Computed values

r²SCAN+rVV10 run on F2N2Zn (space group P-3m1, no. 164) finished: gap slope with pressure = 103 meV/GPa, calculated gap slope with log volume = -2.15 eV, calculated least direct gap slope with log volume = -2.15 eV, hydrostatic bulk modulus = 20.9 GPa
r2SCAN run on Li2S3Sn (space group C2/c, no. 15) finished: gap slope with pressure = -19.6 meV/GPa, calculated gap slope with log volume = 0.89 eV, calculated least direct gap slope with log volume = 0.97 eV, hydrostatic bulk modulus = 45.4 GPa
r²SCAN+U run on Ni2O7PV (space group Cm, no. 8) finished: gap slope with pressure = -14.6 meV/GPa, calculated gap slope with log volume = 1.96 eV, calculated least direct gap slope with log volume = 1.89 eV, log moment slope with log volume = 0.05, hydrostatic bulk modulus = 134 GPa
r²SCAN+rVV10 run on AsCd3Cl3 (space group Pnma, no. 62) finished: gap slope with pressure = 7.1 meV/GPa, calculated gap slope with log volume = -0.26 eV, calculated least direct gap slope with log volume = 0.08 eV, hydrostatic bulk modulus = 36.4 GPa
r²SCAN+rVV10 run on O2S (space group Aea2, no. 41) finished: gap slope with pressure = -224 meV/GPa, calculated gap slope with log volume = 2.62 eV, calculated least direct gap slope with log volume = 1.07 eV, hydrostatic bulk modulus = 11.7 GPa
r²SCAN+rVV10 run on C14H6Dy2K2O18 (space group P-1, no. 2) (remark: 4f levels left out) finished: gap slope with pressure = -26.9 meV/GPa, calculated gap slope with log volume = 0.93 eV, calculated least direct gap slope with log volume = 0.91 eV, hydrostatic bulk modulus = 34.4 GPa
r²SCAN+rVV10 run on CdZn3Se4 (space group P-4m2) finished: gap slope with pressure = 54.1 meV/GPa, calculated gap slope with log volume = -3.47 eV, calculated least direct gap slope with log volume = -3.47 eV, hydrostatic bulk modulus = 64.1 GPa
r²SCAN+rVV10 run on CoI12Sc7 (space group R-3, no. 148) finished: gap slope with pressure = -63.7 meV/GPa, calculated gap slope with log volume = 1.46 eV, calculated least direct gap slope with log volume = 1.26 eV, hydrostatic bulk modulus = 22.9 GPa